{"compound": "the aqueous conversion of [Co(SO4)(H2O)5]⁺ (octahedral, singlet, ligand bound by 1 sulfuryl O) to [Co(SO4)(H2O)4]⁺ (octahedral, singlet, ligand bound by 2 sulfuryl O)", "system": "balanced by liquid water; ligand, in any protonation state: sulfate", "method": "ωB97M-V/SMD//B3LYP-D4 with no outer waters", "remark": "not checked against measurements", "standard Gibbs energy change at 25 °C [kJ/mol]": -1.4}